Calculated properties

Within PET-OMAD-S (machine-learned potential), Mg2Cd4SeS3Te2 (space group P1) is found to have an E_form of -0.7 eV atom⁻¹. RbK2TeF (space group P4/mmm) was studied in SevenNet-0 (machine-learned potential), where its volume per atom equals 31 A^3/atom. Within GGA-PBEsol, CaMgAu2 (space group No. 123) is found to have a θ_D from the mean sound velocity of 208.7 K. TlGa3Al2Sb6 (space group No. 156) was studied in HISS, where its calculated electronic band gap equals 0.5 eV. CdHg2ZnTe3S (space group No. 8) was studied in r²SCAN, where its E_form equals -0.4 eV atom⁻¹. Pb3Si4Ge7 (space group No. 160) was studied in GGA-PBEsol, where its density of electronic states g(E) within roughly 0.4 eV on either side of the Fermi level equals 0.197 states/eV per atom, its shear modulus (VRH average) equals 29.06 GPa, its E_Hill equals 74.41 GPa, its c11 equals 97.66 GPa, its c12 equals 37.34 GPa and its c13 equals 32.17 GPa. Within AM05, Mg5ZnTe2SSe3 (space group P1) is found to have an E_form of -1.0 eV atom⁻¹. LuScCCl2 (space group P2/m) was studied in HSEsol+SOC, where its calculated electronic band gap equals 1.5 eV. Within rVV10, Pb2ZnI6 (space group No. 162) (at the lattice parameters of Pb2CdI6) (remark: without LO-TO splitting) is found to have a maximum zone-center phonon frequency (no LO-TO splitting) of 117 1/cm. ScNi (space group No. 221) was studied in DFT-LDA, where its density of electronic states g(E) within roughly 0.2 eV on either side of the Fermi level equals 0.645 states/eV per atom and its mean Fermi speed equals 5.954 10⁵ m/s. B20 chromium monosilicide was studied in GGA-PBEsol, where its Voigt-Reuss-Hill Poisson ratio ν_VRH equals 0.246, its speed of sound (longitudinal, polycrystalline) equals 8.435 km s⁻¹, its polycrystalline shear wave velocity equals 4.893 km s⁻¹ and its θ_D from the mean sound velocity equals 711.0 K. Within r²SCAN, In5As4Sb (space group R3m) (-0.75% uniaxial strain along [11-20]) is found to have a calculated electronic band gap of 0.0 eV.